α-Ga2O3 (space group R-3c, no. 167), Fe_i, charge +2, 4 unpaired electrons, no free-carrier scattering, 1e20 defects/cm³, averaged over directions | PBEsol (partly with r2SCAN force constants) + T-matrix and Boltzmann transport (remark: the same calculation in r2SCAN missed its lab check on dopants that give free carriers; the defect's scattering is probably a little low; leaves out scattering by the defect's spin or reorientation) | lattice thermal conductivity at 300 K with defect scattering from force-constant changes only (defect mass neglected) 11.6 W/m·K
wurtzite GaN (space group P63mc), Be on Ga's site, charge -1, no free-carrier scattering, 1e20 defects/cm³, averaged over directions | HSE06 (partly with r2SCAN force constants) + T-matrix and Boltzmann transport (remark: the same calculation in r2SCAN missed its lab check on dopants that give free carriers) | LTC at 300 K with the defect modelled solely by its mass difference ΔM 168 W/m·K
4H-SiC, Sn_Si, 4H polytype, hexagonal (h) Si site, neutral, averaged over directions | PBEsol (partly with r2SCAN force constants) + T-matrix and Boltzmann transport (remark: the same calculation in r2SCAN missed its lab check; rough, as it's largely extrapolated to long waves; from a small supercell, whose images affect the defect strongly) | phononic thermal conductivity at 300 K with 1 × 10²¹ defects per cubic centimetre 55.9 W/m·K
ZnInGaO4 (space group R3m, no. 160), Sb_Zn, ordered model, charge +1, no free-carrier scattering, 1e20 defects/cm³, averaged over directions | r2SCAN + T-matrix and Boltzmann transport (remark: this method missed its lab check on dopants that give free carriers; the defect's scattering is probably a little low; the real, disordered material conducts heat much less well) | kL (T = 300 K, boundary scattering length 20 nm) 4.62 W/m·K | kL (T = 300 K, boundary scattering length 100 nm) 6.72 W/m·K | kL (T = 300 K, boundary scattering length 1000 nm) 8.97 W/m·K
zinc-blende GaP (space group F-43m), F on P's site, neutral, F relaxed off the site, like an interstitial beside a vacancy, 1e20 defects/cm³ | HSE06 (partly with r2SCAN force constants) + T-matrix and Boltzmann transport (remark: the same calculation in r2SCAN missed its lab check) | kL (T = 300 K, boundary scattering length 20 nm) 5.62 W/m·K | kL (T = 300 K, boundary scattering length 100 nm) 10.3 W/m·K | kL (T = 300 K, boundary scattering length 1000 nm) 18.1 W/m·K
BN (space group F-43m), interstitial Ni, neutral, 1e20 defects/cm³ | r2SCAN + T-matrix and Boltzmann transport (remark: this method missed its lab check; rough, as a distortion around the defect is nearly unstable) | kL (T = 300 K, boundary scattering length 20 nm) 49.3 W/m·K | kL (T = 300 K, boundary scattering length 100 nm) 102 W/m·K | kL (T = 300 K, boundary scattering length 1000 nm) 145 W/m·K
wurtzite AlN (space group P63mc), In on Al's site, neutral, 1e20 defects/cm³, averaged over directions | r2SCAN + T-matrix and Boltzmann transport (remark: this method missed its lab check) | kL (T = 300 K, boundary scattering length 20 nm) 29.9 W/m·K | kL (T = 300 K, boundary scattering length 100 nm) 62.4 W/m·K | kL (T = 300 K, boundary scattering length 1000 nm) 95.4 W/m·K
Si, Rh_Si, charge +1, no free-carrier scattering, 1e20 defects/cm³ | HSE06 (partly with r2SCAN force constants) + T-matrix and Boltzmann transport (remark: the same calculation in r2SCAN missed its lab check on dopants that give free carriers; from a small supercell, whose images affect the defect strongly) | kL (T = 300 K, boundary scattering length 20 nm) 13.6 W/m·K | kL (T = 300 K, boundary scattering length 100 nm) 26.1 W/m·K | kL (T = 300 K, boundary scattering length 1000 nm) 40.5 W/m·K
diamond (C), N_i, neutral, 1 unpaired electron, 1e20 defects/cm³ | r2SCAN + T-matrix and Boltzmann transport (remark: this method missed its lab check; leaves out scattering by the defect's spin or reorientation) | kL (T = 300 K, boundary scattering length 20 nm) 63.6 W/m·K | kL (T = 300 K, boundary scattering length 100 nm) 177 W/m·K | kL (T = 300 K, boundary scattering length 1000 nm) 395 W/m·K
α-Al2O3 (space group R-3c), Hf on Al's site, charge +1, no free-carrier scattering, 1e20 defects/cm³, averaged over directions | r2SCAN + T-matrix and Boltzmann transport (remark: this method missed its lab check on dopants that give free carriers; the defect's scattering is probably a little low; may not be converged in the phonon mesh) | lattice thermal conductivity at 300 K with defect scattering from force-constant changes only 33.9 W/m·K
MgO, In_Mg, charge +1, no free-carrier scattering, 1e20 defects/cm³ | PBEsol (partly with r2SCAN force constants) + T-matrix and Boltzmann transport (remark: the same calculation in r2SCAN missed its lab check on dopants that give free carriers; the defect's scattering is probably a little low) | lattice thermal conductivity at 300 K with defect scattering from force-constant changes only 49.8 W/m·K
B3 AlP, O_P, charge +1, O relaxed off the site, no free-carrier scattering, 1e20 defects/cm³ | r2SCAN + T-matrix and Boltzmann transport (remark: this method missed its lab check on dopants that give free carriers) | LTC at 300 K with the defect modelled solely by its mass difference ΔM 94.6 W/m·K